formula  space group  functional  result
Cs3NaCr2Br9  P-3m1  r2SCAN+U+rVV10 shifted to the HSE06 gap  long-wavelength refractive index 2.89; high-frequency dielectric constant ε∞ 8.33; n(589 nm) 2.04; long-wavelength refractive-index anisotropy 1.640; birefringence at 589 nm 1.023; direct optical absorption onset E_onset at 1 μm⁻¹ 0.42 eV
Fe(C4H4N8)(SCN)2·2H2O  P-1  DFT-r2SCAN  r2SCAN gap without SOC 0.67 eV
tetragonal Al1 La3 Mg2  P4/mmm  DFT-r2SCAN  E_form -0.2 eV/atom
monoclinic Br6 Cu1 Ir1 K1  C2  r2SCAN+rVV10  magnetisation μ0M 0.044 T
orthorhombic O15 Pb5 Ti2 Zr3  Cmm2  GW (G0W0 from r2SCAN)  computed minimum direct energy gap 4.27 eV; QP weight at the VBM 0.77; QP renormalization factor Z_CBM 0.83; bandgap calculated with spin–orbit coupling (SOC) 3.63 eV; computed lowest direct energy gap with spin–orbit effects 4.20 eV
monoclinic Gd1 I6 Tl3  C2  r2SCAN+rVV10  E_form -1.0 eV/atom
monoclinic Na3 O8 P2 Y1  C2/m  DFT-HSE06  computed minimum direct energy gap 6.71 eV; bandgap calculated with spin–orbit coupling (SOC) 6.70 eV
TlAl3(BO3)4  R32  DFT-r2SCAN  effective mass of electrons 0.55 m_e
monoclinic Bi2 Cu1 O7 S1  C2/c  DFT-r2SCAN  E(VB) − E(VB−1) in the spin channel of the valence-band maximum 0.00 eV
tetragonal Ge3 La2 Rh4 Ti1  P-4m2  DFT-r2SCAN  average volume per atom 19 Å3/atom
orthorhombic Ca3 Rh4 Sb4  Immm  DFT-r2SCAN  unscreened Drude plasma energy 3.15 eV; lowest unscreened intraband plasma energy over electric-field directions 2.73 eV; energy of the lowest-lying plasmon 15.57 eV; solar energy absorption of an opaque layer 50 %; daylight transmittance of a 10 nm film 31 %; spectral width of the hyperbolic regime 0.00 eV
Bi11Co2O20  P1  r2SCAN+U  elastic modulus c11 80.1 GPa; elastic modulus c12 31.8 GPa; elastic modulus c13 26.0 GPa; elastic modulus c22 88.6 GPa; elastic modulus c23 22.7 GPa; elastic modulus c33 85.0 GPa